{"compound": "layer of P adatoms on the (110) surface of CoAl with mixed Al-Co termination", "system": "0.91 nm² surface supercell", "method": "rev-vdW-DF2", "remark": "not checked against measurements", "average formation energy per adsorbate with respect to PH3 and H2 gases, 1.1 adsorbates/nm² [eV]": -1.59, "average formation energy per adsorbate with respect to PH3 and H2 gases, 4.4 adsorbates/nm² [eV]": -1.58, "average formation energy per adsorbate with respect to PH3 and H2 gases, 5.5 adsorbates/nm² [eV]": -1.44, "average formation energy per adsorbate with respect to PH3 and H2 gases, 6.6 adsorbates/nm² [eV]": -1.36, "average formation energy per adsorbate with respect to PH3 and H2 gases, 8.8 adsorbates/nm² [eV]": -1.23, "average formation energy per adsorbate with respect to PH3 and H2 gases, 11.0 adsorbates/nm² [eV]": -1.10}
{"compound": "SiCl adsorbed on Mo(110)", "system": "1.12 nm² surface supercell", "method": "optB88-vdW//rev-vdW-DF2", "adlayer formation energy per adsorbate at 3.6 nm⁻², from SiH4(g), HCl(g) and H2(g) [eV]": -2.47, "adlayer formation energy per adsorbate at 5.3 nm⁻², from SiH4(g), HCl(g) and H2(g) [eV]": -2.42, "adlayer formation energy per adsorbate at 7.1 nm⁻², from SiH4(g), HCl(g) and H2(g) [eV]": -2.40, "adlayer formation energy per adsorbate at 8.9 nm⁻², from SiH4(g), HCl(g) and H2(g) [eV]": -2.17, "adlayer formation energy per adsorbate at 10.7 nm⁻², from SiH4(g), HCl(g) and H2(g) [eV]": -2.01}
{"compound": "adlayer of MoCp on Mo/Si-terminated tetragonal MoSi2(110)", "system": "1.61 nm² surface supercell", "method": "rev-vdW-DF2", "remark": "not checked against measurements; at best metastable in rev-vdW-DF2; a forced packing, past saturation", "E_f per adsorbate at 5.6 nm⁻² (average, referenced to Mo(s), CH4(g) and H2(g)) [eV]": 6.10}
{"compound": "adlayer of SiF on the Si-terminated (10-12) surface of TaSi2", "system": "1.53 nm² surface supercell", "method": "RPBE//rev-vdW-DF2", "remark": "not checked against measurements; the surface itself rearranges", "adlayer formation energy per adsorbate at 11.8 nm⁻², from HF(g), SiH4(g) and H2(g) [eV]": -0.74, "adlayer formation energy per adsorbate at 13.1 nm⁻², from HF(g), SiH4(g) and H2(g) [eV]": -0.63}
{"compound": "F overlayer of adatoms on Si-terminated NiSi2(111)", "system": "1.15 nm² surface supercell", "method": "rev-vdW-DF2", "remark": "not checked against measurements; the surface itself rearranges; at best metastable in rev-vdW-DF2; may be far too high, as forms that rebuild the surface were set aside", "mean formation energy per adsorbate at 15.6 per nm², against F2(g) [eV]": -3.80}
{"compound": "acetylacetonate adsorbates on ruthenium (0001)", "system": "1.59 nm² cell, acac: acetylacetonate", "method": "RPBE//rev-vdW-DF2", "remark": "not checked against measurements", "adlayer formation energy per adsorbate at 4.4 nm⁻², from CH4(g), H2O(g) and H2(g) [eV]": 7.42}
{"compound": "adlayer of (CH3)3CN on the Si-terminated (110) surface of Mo3Si", "system": "1.35 nm² surface supercell", "method": "r2SCAN+rVV10//rev-vdW-DF2", "remark": "not checked against measurements; the surface itself rearranges; a forced packing, past saturation; may be far too high, as forms that rebuild the surface were set aside", "adlayer formation energy per adsorbate at 5.9 nm⁻², from CH4(g), NH3(g) and H2(g) [eV]": 4.89}
{"compound": "an adlayer of OH on Al-terminated Al3Ti(110)", "system": "1.4 nm² cell", "method": "RPBE//rev-vdW-DF2", "remark": "not checked against measurements; the surface itself rearranges; at best metastable in rev-vdW-DF2; may be far too high, as forms that rebuild the surface were set aside", "average formation energy per adsorbate with respect to H2O and H2 gases, 17.1 adsorbates/nm² [eV]": -0.79}